{"formula": "isolated Mo⁰–Bi⁰ atom pair", "case": "lowest state found, E(AB) − E(A) − E(B)", "xc": "scalar-relativistic r2SCAN", "remark": "not checked against measurements", "interaction potential at an internuclear distance of 0.4 Å [eV]": 7929.1, "interaction potential at an internuclear distance of 0.45 Å [eV]": 5546.6, "interaction potential at an internuclear distance of 0.5 Å [eV]": 3989.6, "interaction potential at an internuclear distance of 0.6 Å [eV]": 2217.6, "interaction potential at an internuclear distance of 0.7 Å [eV]": 1295.7, "interaction potential at an internuclear distance of 0.8 Å [eV]": 772.4}
{"formula": "isolated Ti⁰–Mn⁰ atom pair", "case": "lowest state found, E(AB) − E(A) − E(B)", "xc": "scalar-relativistic MP2", "remark": "not checked against measurements", "interaction potential at an internuclear distance of 0.6 Å [eV]": 527.1, "interaction potential at an internuclear distance of 0.7 Å [eV]": 277.4, "interaction potential at an internuclear distance of 0.8 Å [eV]": 151.1, "interaction potential at an internuclear distance of 0.9 Å [eV]": 83.97}
{"formula": "isolated Mn⁰–Se⁰ atom pair", "case": "lowest state found, E(AB) − E(A) − E(B)", "xc": "scalar-relativistic ωB97M-V", "remark": "not checked against measurements", "interaction potential at an internuclear distance of 0.25 Å [eV]": 8923.2, "interaction potential at an internuclear distance of 0.3 Å [eV]": 5832.2, "interaction potential at an internuclear distance of 0.35 Å [eV]": 4011.9, "interaction potential at an internuclear distance of 0.4 Å [eV]": 2715.0, "interaction potential at an internuclear distance of 0.45 Å [eV]": 1892.1, "interaction potential at an internuclear distance of 0.5 Å [eV]": 1363.0}
{"formula": "isolated Ag⁰–In⁰ atom pair", "case": "lowest state found, E(AB) − E(A) − E(B)", "xc": "scalar-relativistic CCSD(T)", "remark": "not checked against measurements", "interaction potential at an internuclear distance of 0.9 Å [eV]": 406.0, "interaction potential at an internuclear distance of 1 Å [eV]": 262.4, "interaction potential at an internuclear distance of 1.1 Å [eV]": 172.1, "interaction potential at an internuclear distance of 1.2 Å [eV]": 113.3, "interaction potential at an internuclear distance of 1.3 Å [eV]": 73.54, "interaction potential at an internuclear distance of 1.4 Å [eV]": 47.18}
{"formula": "isolated Sc⁰–In⁰ atom pair", "case": "lowest state found, E(AB) − E(A) − E(B)", "xc": "scalar-relativistic Hartree-Fock", "remark": "not checked against measurements", "interaction potential at an internuclear distance of 0.7 Å [eV]": 589.1, "interaction potential at an internuclear distance of 0.8 Å [eV]": 358.7, "interaction potential at an internuclear distance of 0.9 Å [eV]": 230.5, "interaction potential at an internuclear distance of 1 Å [eV]": 154.0, "interaction potential at an internuclear distance of 1.1 Å [eV]": 105.4, "interaction potential at an internuclear distance of 1.2 Å [eV]": 73.11}
{"formula": "an isolated pair of neutral Ne and Ag atoms", "case": "lowest electronic state found, relative to the separate atoms", "xc": "scalar-relativistic MP2", "remark": "not checked against measurements", "interaction potential at an internuclear distance of 1.1 Å [eV]": 51.00, "interaction potential at an internuclear distance of 1.2 Å [eV]": 32.43, "interaction potential at an internuclear distance of 1.3 Å [eV]": 20.59, "interaction potential at an internuclear distance of 1.4 Å [eV]": 13.15, "interaction potential at an internuclear distance of 1.5 Å [eV]": 8.484, "interaction potential at an internuclear distance of 1.6 Å [eV]": 5.546}
{"formula": "isolated Lu⁰–Au⁰ atom pair", "case": "lowest state found, E(AB) − E(A) − E(B)", "xc": "scalar-relativistic PBE0", "remark": "not checked against measurements", "interaction potential at an internuclear distance of 0.45 Å [eV]": 7432.7, "interaction potential at an internuclear distance of 0.5 Å [eV]": 5229.3, "interaction potential at an internuclear distance of 0.6 Å [eV]": 2646.1, "interaction potential at an internuclear distance of 0.7 Å [eV]": 1441.5, "interaction potential at an internuclear distance of 0.8 Å [eV]": 820.8, "interaction potential at an internuclear distance of 0.9 Å [eV]": 481.4}
{"formula": "isolated Li⁰–Au⁰ atom pair", "case": "lowest state found, E(AB) − E(A) − E(B)", "xc": "scalar-relativistic ωB97M-V", "remark": "not checked against measurements", "interaction potential at an internuclear distance of 1.5 Å [eV]": 1.800, "interaction potential at an internuclear distance of 1.6 Å [eV]": 0.218, "interaction potential at an internuclear distance of 1.8 Å [eV]": -1.617}
{"formula": "isolated Kr⁰–Sb⁰ atom pair", "case": "lowest state found, E(AB) − E(A) − E(B)", "xc": "scalar-relativistic CCSD(T)", "remark": "not checked against measurements", "interaction potential at an internuclear distance of 0.4 Å [eV]": 5186.1, "interaction potential at an internuclear distance of 0.45 Å [eV]": 3663.6, "interaction potential at an internuclear distance of 0.5 Å [eV]": 2674.5, "interaction potential at an internuclear distance of 0.6 Å [eV]": 1539.5, "interaction potential at an internuclear distance of 0.7 Å [eV]": 934.3, "interaction potential at an internuclear distance of 0.8 Å [eV]": 570.4}
{"formula": "an isolated pair of neutral Fe and Cs atoms", "case": "lowest electronic state found, relative to the separate atoms", "xc": "scalar-relativistic PBE0", "remark": "not checked against measurements", "interaction potential at an internuclear distance of 0.3 Å [eV]": 8772.8, "interaction potential at an internuclear distance of 0.35 Å [eV]": 5917.3, "interaction potential at an internuclear distance of 0.4 Å [eV]": 4149.9, "interaction potential at an internuclear distance of 0.45 Å [eV]": 2964.8, "interaction potential at an internuclear distance of 0.5 Å [eV]": 2116.1, "interaction potential at an internuclear distance of 0.6 Å [eV]": 1141.1}
{"formula": "isolated B⁰–Xe⁰ atom pair", "case": "lowest state found, E(AB) − E(A) − E(B)", "xc": "scalar-relativistic PBE0", "remark": "not checked against measurements", "interaction potential at an internuclear distance of 0.45 Å [eV]": 812.6, "interaction potential at an internuclear distance of 0.5 Å [eV]": 615.3, "interaction potential at an internuclear distance of 0.6 Å [eV]": 362.1, "interaction potential at an internuclear distance of 0.7 Å [eV]": 223.5, "interaction potential at an internuclear distance of 0.8 Å [eV]": 145.2, "interaction potential at an internuclear distance of 0.9 Å [eV]": 98.12}
{"formula": "isolated Na⁰–Al⁰ atom pair", "case": "lowest state found, E(AB) − E(A) − E(B)", "xc": "scalar-relativistic Hartree-Fock", "remark": "not checked against measurements", "interaction potential at an internuclear distance of 0.8 Å [eV]": 94.94, "interaction potential at an internuclear distance of 0.9 Å [eV]": 58.34, "interaction potential at an internuclear distance of 1 Å [eV]": 37.40, "interaction potential at an internuclear distance of 1.1 Å [eV]": 25.10, "interaction potential at an internuclear distance of 1.2 Å [eV]": 17.63, "interaction potential at an internuclear distance of 1.3 Å [eV]": 12.88}
{"formula": "isolated H⁰–Pt⁰ atom pair", "case": "lowest state found, E(AB) − E(A) − E(B)", "xc": "scalar-relativistic r2SCAN", "remark": "not checked against measurements", "interaction potential at an internuclear distance of 0.3 Å [eV]": 517.9, "interaction potential at an internuclear distance of 0.35 Å [eV]": 356.3, "interaction potential at an internuclear distance of 0.4 Å [eV]": 251.7}
{"formula": "isolated Be⁰–Br⁰ atom pair", "case": "lowest state found, E(AB) − E(A) − E(B)", "xc": "scalar-relativistic PBE0", "remark": "not checked against measurements", "interaction potential at an internuclear distance of 0.8 Å [eV]": 76.96, "interaction potential at an internuclear distance of 0.9 Å [eV]": 50.74, "interaction potential at an internuclear distance of 1 Å [eV]": 32.89, "interaction potential at an internuclear distance of 1.1 Å [eV]": 20.40, "interaction potential at an internuclear distance of 1.2 Å [eV]": 11.77, "interaction potential at an internuclear distance of 1.3 Å [eV]": 5.917}
{"formula": "isolated Ca⁰–Ga⁰ atom pair", "case": "lowest state found, E(AB) − E(A) − E(B)", "xc": "scalar-relativistic PBE0", "remark": "not checked against measurements", "interaction potential at an internuclear distance of 0.5 Å [eV]": 1146.9, "interaction potential at an internuclear distance of 0.6 Å [eV]": 612.9, "interaction potential at an internuclear distance of 0.7 Å [eV]": 357.4, "interaction potential at an internuclear distance of 0.8 Å [eV]": 224.3, "interaction potential at an internuclear distance of 0.9 Å [eV]": 147.2, "interaction potential at an internuclear distance of 1 Å [eV]": 98.30}
{"formula": "an isolated pair of neutral Cd and Ir atoms", "case": "lowest electronic state found, relative to the separate atoms", "xc": "scalar-relativistic PBE0", "remark": "not checked against measurements; lacks spin-orbit coupling, which matters here", "interaction potential at an internuclear distance of 1.8 Å [eV]": 8.373, "interaction potential at an internuclear distance of 2 Å [eV]": 2.600, "interaction potential at an internuclear distance of 2.2 Å [eV]": 0.254, "interaction potential at an internuclear distance of 2.4 Å [eV]": -0.720}
{"formula": "isolated Mn⁰–Pd⁰ atom pair", "case": "lowest state found, E(AB) − E(A) − E(B)", "xc": "scalar-relativistic LDA", "remark": "not checked against measurements", "interaction potential at an internuclear distance of 1.2 Å [eV]": 41.05, "interaction potential at an internuclear distance of 1.3 Å [eV]": 24.71, "interaction potential at an internuclear distance of 1.4 Å [eV]": 14.98, "interaction potential at an internuclear distance of 1.5 Å [eV]": 7.978, "interaction potential at an internuclear distance of 1.6 Å [eV]": 3.459, "interaction potential at an internuclear distance of 1.8 Å [eV]": -1.211}
{"formula": "isolated Li⁰–Sr⁰ atom pair", "case": "lowest state found, E(AB) − E(A) − E(B)", "xc": "scalar-relativistic r2SCAN", "remark": "not checked against measurements", "interaction potential at an internuclear distance of 0.8 Å [eV]": 75.36, "interaction potential at an internuclear distance of 0.9 Å [eV]": 51.99, "interaction potential at an internuclear distance of 1 Å [eV]": 36.17, "interaction potential at an internuclear distance of 1.1 Å [eV]": 25.23, "interaction potential at an internuclear distance of 1.2 Å [eV]": 17.68, "interaction potential at an internuclear distance of 1.3 Å [eV]": 12.51}
{"formula": "isolated O⁰–Fe⁰ atom pair", "case": "lowest state found, E(AB) − E(A) − E(B)", "xc": "scalar-relativistic ωB97M-V", "remark": "not checked against measurements", "interaction potential at an internuclear distance of 0.9 Å [eV]": 35.09, "interaction potential at an internuclear distance of 1 Å [eV]": 19.08, "interaction potential at an internuclear distance of 1.1 Å [eV]": 9.412, "interaction potential at an internuclear distance of 1.2 Å [eV]": 3.099, "interaction potential at an internuclear distance of 1.3 Å [eV]": -0.739, "interaction potential at an internuclear distance of 1.4 Å [eV]": -2.768}
{"formula": "isolated F⁰–Tl⁰ atom pair", "case": "lowest state found, E(AB) − E(A) − E(B)", "xc": "scalar-relativistic ωB97M-V", "remark": "not checked against measurements; lacks spin-orbit coupling, which matters here", "interaction potential at an internuclear distance of 1.5 Å [eV]": 2.737, "interaction potential at an internuclear distance of 1.6 Å [eV]": -0.777, "interaction potential at an internuclear distance of 1.8 Å [eV]": -4.136}
{"formula": "an isolated pair of neutral Ba and La atoms", "case": "lowest electronic state found, relative to the separate atoms", "xc": "scalar-relativistic r2SCAN", "remark": "not checked against measurements", "interaction potential at an internuclear distance of 0.8 Å [eV]": 793.3, "interaction potential at an internuclear distance of 0.9 Å [eV]": 508.1, "interaction potential at an internuclear distance of 1 Å [eV]": 338.3, "interaction potential at an internuclear distance of 1.1 Å [eV]": 234.0}
{"formula": "an isolated pair of neutral Cr and Mn atoms", "case": "lowest electronic state found, relative to the separate atoms", "xc": "scalar-relativistic MP2", "remark": "not checked against measurements", "interaction potential at an internuclear distance of 0.25 Å [eV]": 6758.7, "interaction potential at an internuclear distance of 0.3 Å [eV]": 4320.5, "interaction potential at an internuclear distance of 0.35 Å [eV]": 2905.2, "interaction potential at an internuclear distance of 0.4 Å [eV]": 2049.2, "interaction potential at an internuclear distance of 0.45 Å [eV]": 1494.0, "interaction potential at an internuclear distance of 0.5 Å [eV]": 1062.0}
{"formula": "isolated Cr⁰–W⁰ atom pair", "case": "lowest state found, E(AB) − E(A) − E(B)", "xc": "scalar-relativistic CCSD(T)", "remark": "not checked against measurements; lacks spin-orbit coupling, which matters here; less sure, as one determinant describes the pair poorly", "interaction potential at an internuclear distance of 1.2 Å [eV]": 37.68, "interaction potential at an internuclear distance of 1.3 Å [eV]": 19.47, "interaction potential at an internuclear distance of 1.6 Å [eV]": -0.140, "interaction potential at an internuclear distance of 1.8 Å [eV]": -1.716}
{"formula": "isolated Ne⁰–Si⁰ atom pair", "case": "lowest state found, E(AB) − E(A) − E(B)", "xc": "scalar-relativistic CCSD(T)", "remark": "not checked against measurements", "interaction potential at an internuclear distance of 2.4 Å [eV]": 0.169, "interaction potential at an internuclear distance of 2.6 Å [eV]": 0.072, "interaction potential at an internuclear distance of 2.8 Å [eV]": 0.024}